[r2SCAN+U] barium nickel fluoride BaNiF4 in Cmc2_1, orthorhombic, (110) surface, top layer F, then Ni: onset of empty surface states below the bulk CB edge = 1.00 eV, tensile surface stress τ averaged over in-plane directions = 0.7 N/m
[HSE06] h-BN in P6_3/mmc, hexagonal, Al_B–B_N complex (remark: Al_B–B_N(+4) may not be converged; B_N(+1) may not be converged): pairing energy (Al_B^{0} + B_N^{+} + 3 h⁺ -> (Al_B–B_N)^{4+}, energy cost of separating the pair) = 3.28 eV
[HSE06] (Al0.75Sc0.25)2O3 in R-3c, rhombohedral, substitutionally disordered alloy: theoretical bandgap = 6.57 eV
[r2SCAN with HSE06 band edges] pyrochlore Sn2Lu2O7, v_Lu: zero-phonon line (ZPL) for electron capture at q = -2 = 3.09 eV, relaxation energy for electron capture in charge state -2 = 1.18 eV, average phonon energy for electron capture in charge state -2 = 49 meV, Huang–Rhys factor S (lower bound, electron capture, q = -2) = 23.9, classical nonradiative multiphonon (NMP) barrier for electron capture in charge state -2 = 0.78 eV, free-to-bound emission peak (radiative electron capture, initial q = -2) = 1.92 eV
[r2SCAN+rVV10] TlCl2 in I41/a, (112) surface, ending in Cl over 2 Cl, from the bulk band edges: EA = 5.18 eV
[r2SCAN with HSE06 band edges] BaCuSF in P4/nmm, F on S's site, in the growth that favours it most (remark: further charges may be stable): formation energy (charge +1, Fermi level at VBM) = 0.57 eV, formation energy (charge -1, Fermi level at VBM) = 3.35 eV
[r2SCAN] Heusler AlHfPd2 (110) surface, top layer AlHfPd2, then AlHfPd2: surface relaxation Δz of the outer Pd atoms (relative to the slab center, outward positive) = -0.10 Å, surface relaxation Δz of the outer Hf atoms (relative to the slab center, outward positive) = 0.08 Å, surface relaxation Δz of the outer Al atoms (relative to the slab center, outward positive) = -0.06 Å
[r2SCAN with HSE06 band edges] Ag2SrSiS4 in I222, orthorhombic, N_S, defect formation energy minimized over growth conditions: formation energy with the Fermi level at midgap = 1.99 eV